Calculated properties

Q: What does HSE06 hybrid DFT give for the (Sn$_{\mathrm{Si}}$–S$_{\mathrm{O}}$) defect complex in alpha-quartz SiO$_{2}$ (spin magnetic moments of 1 and 0 μB in charge states +3 and +2, respectively, metastable in charge state +2) (remark: it has rearranged away from the named sites; one charge is never the lowest (negative U); an unsure charge correction)?
A: The (3+/2+) level relative to the valence band maximum is 1.61 eV and the (3+/2+) level's depth below the conduction band minimum is 6.21 eV.

Q: What does HSE06 hybrid DFT give for the (Vac$_{\mathrm{S}}$–N$_{\mathrm{S}}$) defect complex in 2H-WS$_{2}$ [P6$_{3}$/mmc, No. 194] (2H polytype, at the measured lattice, charge -1, C1 symmetry, local vibrational mode: the highest of 4, mainly a stretch of W-N)?
A: The mode frequency (harmonic) is 625 cm⁻¹.

Task: estimate the HSE06 hybrid DFT result for Al on Si's site next to Mg on Si's site in 4H-SiC [P63mc] (4H polytype, charge -1, spin 1, on the hexagonal site of Si and the quasi-cubic site of Si, about Cs symmetry, nucleus: C with 3 Si at 1.82 to 1.84 Å and 1 Mg at 2.08 Å, 3.4 Å from the atom with the most spin, mean of 2 alike).
Answer: A$_{iso}$(¹³C) 6.91 MHz, anisotropic ¹³C HFC A$_{aniso}$ (A∥ = A$_{iso}$ + 2A_aniso) 5.31 MHz, integrated spin magnetization in the atom's Voronoi volume 0.112 electrons, PAW-sphere s spin population of the atom 0.004 electrons and N$_{p}$↑ − N$_{p}$↓ in the atom's PAW sphere 0.064 electrons

Q: What does transition-state theory on r2SCAN+rVV10 give for one N2 molecule in SnO$_{2}$ in non-crystalline form (at one cell's bottleneck, in a ring of 6 Sn and 6 O atoms, centred 1.28 Å from the nearest atom of the undisturbed glass, closest contact N to O 2.17 Å) (remark: not checked against measurements; a learned potential made the glass; bonds of the glass change; for the intact gas, which may also react with the glass; a lower path may be missing; uncertain by an order of magnitude or more; a real film may be far more permeable)?
A: The log₁₀[P/(mol m⁻¹ s⁻¹ Pa⁻¹)] (that cell, dilute gas, 25 °C) is -98.2, the log₁₀[P/(mol m⁻¹ s⁻¹ Pa⁻¹)] (that cell, dilute gas, 200 °C) is -67.7 and the log₁₀[P/(mol m⁻¹ s⁻¹ Pa⁻¹)] (that cell, dilute gas, 400 °C) is -52.3.

Q: What does HSE06 hybrid DFT give for the point defect La$_{\mathrm{Ga}}$ in ZnInGaO$_{4}$ [R3m, No. 160] (remark: a charge may not be stable; the carriers may be the host's own)?
A: The highest stable charge q is 2 e.

Task: estimate the r2SCAN+rVV10 result for the band of the O-H stretch of OH bonded to Hf (one mode per cell) at the reacting site before the step OH* + MeSO3H → O3SMe* + H2O on hydroxylated monoclinic HfO2(-111), with 2.3 terminal OH and 2.3 bridging OH per nm² (1.3 nm² cell).
Answer: bond length averaged over the stretching bonds 0.961 angstrom and bond-parallel Cartesian force constant k$_{∥}$ between the two bonded atoms 49.7 eV/Å²

Q: What does r2SCAN meta-GGA give for an O atom (bonded to 2 Ga and 1 Zn at 1.81 to 1.99 Å) (the lower in coupling of 2 such) in amorphous Ga-Zn oxide (Ga:Zn = 2:1) (defect-free, quenched sample 6) (remark: such values missed their lab check; a learned potential made the glass; the sign means little, as η is near 1)?
A: The ¹⁷O quadrupole coupling C_Q (eQV_zz/h) is -2.49 MHz and the EFG asymmetry parameter η is 0.94.

Q: What does r2SCAN meta-GGA give for an In atom (bonded to 5 O; 3.19 Å from the defect) at an O vacancy holding two H (charge +2; as one H on metal and a hydroxyl; the missing O was bonded to 2 In and 2 Zn; nearest metals Zn at 2.2 Å, In at 2.2 Å, Zn at 2.3 Å, In at 2.6 Å and In at 2.9 Å) in amorphous In-Zn-O with In:Zn = 2:1 (remark: not checked against measurements; a learned potential made the glass; includes a lasting rearrangement of the glass; without the cell's charged background, about 0.2 eV higher per unit of positive charge; with the core hole its sign may differ)?
A: The In 1s BE shift (initial state only) vs. mean In BE of the defect-free film is 0.05 eV and the In 1s binding energy shift in the initial-state approximation, relative to the same atom without the defect is -0.06 eV.

Q: What does LAK on r2SCAN geometries give for a Zn atom (bonded to 4 O; 3.47 Å from the defect) at interstitial H (charge -1; as a hydroxyl; nearest metals Ga at 2.5 Å, Ga at 2.5 Å, Ga at 2.8 Å, In at 2.8 Å and In at 3.0 Å) in In-Ga-Zn oxide (amorphous, 1:2:1 metal atomic ratio) (remark: such values missed their lab check; a learned potential made the glass; it may ionize in a larger cell; metals trap two of the electrons, and in HSE06 such forms are almost never as stable as charge +1; includes a lasting rearrangement of the glass; the sign means little, as η is near 1)?
A: The ⁶⁷Zn NQCC (C_Q) is 27.8 MHz.

Task: estimate the r2SCAN+rVV10 result for the planar-constrained layered hexagonal phase of Al$_{0.75}$Sc$_{0.25}$N with 4.17% of the cations replaced by Hf and 4.17% of the anions by C (fully relaxed, single Al$_{34}$Sc$_{12}$Hf$_{2}$C$_{2}$N$_{46}$ SQS).
Answer: average QTAIM atomic charge of Al 2.51 e, average QTAIM atomic charge of Sc 1.88 e, average QTAIM atomic charge of Hf 2.31 e, average QTAIM atomic charge of N -2.32 e and average QTAIM atomic charge of C -2.84 e

Q: What does DD-PBE0 on HSE06 geometries give for the (Y$_{\mathrm{Hf}}$–Al$_{\mathrm{Hf}}$) defect complex in HfZrO$_{4}$ [Pc, No. 7] (polar orthorhombic phase, Hf and Zr in alternate (001) planes, charge -1, spin 1/2, about C1 symmetry, nucleus: Zr with 7 O at 2.06 to 2.33 Å, 3.62 Å from the atom with the most spin) (remark: this charge is never the stable one; the isotropic part lacks core polarization)?
A: The ⁹¹Zr dipolar hyperfine term T (A∥ = a$_{iso}$ + 2T) is -0.47 MHz.

Q: What does ωB97M(2) with measured sublimation enthalpies and rev-vdW-DF2's formation energy of the solid give for the reaction 5 MoH2Cp2(g) + 3 SiH3CH3(g) → Mo5Si3(s) + 53/5 CpH(g) + 36/5 H2(g) (remark: the same calculation in ωB97M-V missed its lab check)?
A: The ΔH_298K for the reaction is 0.50 eV.

Task: estimate the r2SCAN on a learned potential's geometries result for an extra O atom in amorphous ZrB2 (mean over cells) (remark: a learned potential made the glass).
Answer: average hop length on the easiest percolating route 1.3 angstrom

Task: estimate the optB88-vdW//rev-vdW-DF2 result for a single H atom bound to the Al/Ir-terminated IrAl(110) slab already bearing 4.9 I adatoms per nm² (1.02 nm² of surface per periodic cell) (remark: the same calculation in rev-vdW-DF2 missed its lab check on clean surfaces).
Answer: E$_{f}$ [reference species: H$_{2}$(g)] -0.32 eV and change in adsorption energy relative to the clean surface (positive = weaker binding) 0.25 eV

Task: estimate the HSE06-D3(BJ)//r2SCAN+rVV10 result for the reaction Co(N2H4)* + N2H4(g) → Co(N2H4)2* at the added Co atom (originally bonded to 4 Cl) on CoCl2(10-14) with one added CoCl2 unit (1.49 nm² cell) (remark: not checked against measurements).
Answer: reaction energy of ligand uptake -1.48 eV

Q: What does PW6B95-D3(BJ)//ωB97X-D3(BJ) give for the gas-phase protolysis Ru(acac)3 + HCl → Ru(acac)2Cl + Hacac (Hacac: acetylacetone (enol), acac: acetylacetonate) (remark: the same calculation in ωB97M-V missed its lab check on transition metals' reaction enthalpies)?
A: The reaction enthalpy ΔH$_{r}$ (298 K) is 69.0 kJ mol⁻¹.

Task: estimate the BEEF-vdW on rev-vdW-DF2 geometries result for an ordered monolayer of the thiol C8H18S (R-SH → RS* + ½ H2, R = octyl) on bare (0001)-oriented rhenium surface (3.81 molecules/nm², 1 per cell) (remark: this kind of calculation missed its lab check; such changes were mostly too negative).
Answer: work function change upon coating -1.51 eV

Task: estimate the DFT (PBEsol) result for the band of the up-and-down vibration of H bonded to three Ru (mixed with the in-plane vibration of H bonded to three Ru; one mode per cell) at the reacting site after the step C5H5* → C5H4* + H* (earlier: Cp is adsorbed alone) on bare Ru(0001) (1.0 nm² cell) (remark: such values missed their lab check in r2SCAN+rVV10; the product may have lower forms).
Answer: harmonic normal-mode frequency 1185 cm⁻¹

Task: estimate the harmonic transition-state theory on RPBE//rev-vdW-DF2 result for the reaction Ti(N(CH3)2)3(Cp)* → Ti(cyclo[CCHCHCHCH])(N(CH3)2)3* + H* on Si-terminated C54-TiSi2(111) (remark: the surface itself rearranges).
Answer: 300 °C reverse rate constant per site at unit coverages, log10(k/s⁻¹) 5.1

Q: What does r2SCAN meta-GGA give for an O atom (bonded to 2 In and 2 Ga; 3.71 Å from the defect) at an O vacancy holding one H (charge +1; as H on metal; the missing O was bonded to 1 In, 1 Ga and 1 Zn; nearest metals Ga at 1.7 Å, In at 2.0 Å, Zn at 3.2 Å, Ga at 3.2 Å and In at 3.7 Å) in In-Ga-Zn oxide (amorphous, 3:2:1 metal atomic ratio) (remark: not checked against measurements; a learned potential made the glass; includes a lasting rearrangement of the glass; without the cell's charged background, about 0.2 eV higher per unit of positive charge; with the core hole its sign may differ)?
A: The O 1s BE shift (initial state only) vs. mean O BE of the defect-free film is 0.52 eV and the O 1s binding energy shift in the initial-state approximation, relative to the same atom without the defect is 0.04 eV.

Q: What does r2SCAN-D4//ωB97X-D3(BJ) give for the gas-phase ligand exchange Sn(CH3)3Cl + Al(CH3)3 → Sn(CH3)4 + Al(CH3)2Cl (remark: not checked against measurements)?
A: The enthalpic barrier at 298 K from infinitely separated reactants along the singlet reaction path is 4.0 kJ mol⁻¹.

Q: What does PBEsol on HSE06 geometries give for Si on La's site next to a vacancy of O in hexagonal La2O3 [P-3m1] (charge 0, spin 1/2, on the O site with 4 La at a mean 2.39 Å, about Cs symmetry, nucleus: La with 7 O at 2.36 to 2.77 Å, 3.99 Å from the atom with the most spin, mean of 2 alike) (remark: this charge is never the stable one)?
A: The integrated spin magnetization in the atom's Voronoi volume is 0.004 electrons.

Task: estimate the r2SCAN+rVV10 result for Cu(100)-supported Nb6 cluster (putative global minimum, unreacted with the surface) (remark: this method missed its lab check).
Answer: E$_{b}$/n relative to isolated adatoms (positive = attractive) 1.81 eV, adatom detachment energy (one atom, final state an isolated adatom) 2.62 eV, formation energy per atom relative to the bulk metal 1.23 eV, E$_{bind}$ per atom, free-atom reference (positive = stable) 5.53 eV, energy to split into supported clusters of 4 and 2 atoms 1.70 eV and energy to split into supported clusters of 3 and 3 atoms 2.56 eV

Task: estimate the r2SCAN+rVV10//rev-vdW-DF2 result for the step in which adsorbed Rh(CH$_{3}$)(PF$_{3}$)$_{2}$ and adsorbed H react to give adsorbed Rh(PF$_{3}$)$_{2}$ and adsorbed CH$_{4}$ on Rh(100) (remark: this method puts whole depositions too far uphill; a bond is so stretched that an adsorbate may be little more than its pieces; a ligand is bound by another atom than usual).
Answer: ΔE$_{rxn}$ (species adsorbed separately) 0.03 eV